{"formula": "amorphous SiO2 with 4.1 OH/nm²", "case": "MoOF4 adsorbed on a full inhibitor layer of acetic acid (bound by AcOH + OH* → C2H3O2* + H2O; 3.4 per nm²), less one molecule per cell,, 1.45 nm² supercell", "xc": "transition-state theory on optB88-vdW//r²SCAN+rVV10", "remark": "not checked against measurements; one patch of a glass that a learned potential made; the slab has a lower form; with estimated vibrations", "Arrhenius parameter E_a of molecular desorption at 400 °C [eV]": 1.00, "log10 of the first-order rate constant for molecular desorption in s⁻¹ at 250 °C": 8.2, "log10 of the first-order rate constant for molecular desorption in s⁻¹ at 400 °C": 10.4, "log10 of the first-order rate constant for molecular desorption in s⁻¹ at 550 °C": 11.8}